First-principles data

## Si–H bond cleavage in SiH(OH)2-H by HF in aqueous solution, 3 added explicit waters, c(etchant) = 1 mol/L, along the associative path
ωB97M-V/SMD//B3LYP-D4 results
remark: this method missed its lab check; the change with temperature is unreliable
Δ‡G at 80 °C (greatest increase from the reactants or any preceding local minimum): 76.6 kJ mol⁻¹
log₁₀(k_TST/s⁻¹) per bond (80 °C, [etchant] = 1 M): 1.5

## h-BN (space group P6_3/mmc), Al–Si complex (Al_B–Si_B), at the measured lattice, charge +1, atom: Al with 4 N at 1.75 to 2.09 Å, part of the defect
r2SCAN ΔSCF results
remark: such values missed their lab check, which had only other elements
Al 2p XPS chemical shift vs. Al on the B site (q = 0): 1.04 eV
Al 2p BE shift due to initial-state effects, relative to the Al-on-B defect at q = 0: 1.06 eV
final-state contribution to the Al 2p core-level shift relative to Al on the B site in charge state 0: -0.02 eV

## transition state of the gas-phase protolysis Pt(MeCp)(CH3)3 + PH3 → Pt(CH3)3(PH2) + MeCpH, singlet path; MeCpH: 1-methylcyclopentadiene
ωB97X-D3(BJ) results
interatomic distance R(H-C) of the incipient bond: 1.34 angstrom
Mayer bond order of the incipient H···C bond: 0.49

## Si, B–Ni complex (B_Si–Ni_i), charge 0, spin 1/2, about Cs symmetry, nucleus: Si with 4 Si at 2.35 to 2.38 Å, 4.4 Å from the atom with the most spin, mean of 2 alike
PBEsol on HSE06 geometries results
remark: another electronic state than HSE06's; the isotropic part lacks core polarization
²⁹Si isotropic hf coupling (A_xx + A_yy + A_zz)/3: 0.82 MHz
²⁹Si dipolar hyperfine coupling T (A∥ = a_iso + 2T): 0.29 MHz

## hydroxylated monoclinic HfO2 (-111) facet with 2.3 terminal OH and 2.3 μ-OH groups per nm², C atom (bonded to 3 H and Hf, and to Hf of the surface) of intact adsorbed HfCp2Me2, adsorption density 0.76 nm⁻²
PBEsol ΔSCF on r2SCAN+rVV10 geometries results
remark: not checked against measurements
core-level C 1s binding-energy shift (relative to C bonded to 3 H and Hf in gaseous HfCp2Me2): 0.08 eV

## In replacing Si near the interface of an amorphous SiO2 layer on amorphous InGaZnO4, 0.2 Å deep in the a-SiO2 layer measured from interface 1, bonded to 4 O
TASK results
remark: one site in one model; shallow levels aren't counted
preferred charge state for a Fermi level at the valence band top of amorphous InGaZnO4: 0.00 e
equilibrium charge state at E_F = E_C in a-InGaZnO4: -1 e

## wurtzite AlN (space group P63mc), Be on Al's site next to a vacancy of N, charge +1, spin 1/2, about Cs symmetry, nucleus: Al with 3 N at 1.84 to 1.85 Å, with the most spin, mean of 2 alike
r2SCAN on HSE06 geometries results
remark: the isotropic part lacks core polarization
isotropic hyperfine parameter a for ²⁷Al: 107 MHz
b(²⁷Al) = (A_∥ − A_iso)/2: 15.5 MHz

## α-quartz SiO2, Sn–Na complex (Sn_Si–Na_i), charge 0, spin 1/2, about C1 symmetry, nucleus: Si with 4 O at 1.60 to 1.63 Å, 3.11 Å from the atom with the most spin
r2SCAN on HSE06 geometries results
∫(ρ↑ − ρ↓) dV over the atom's Voronoi cell: 0.000 electrons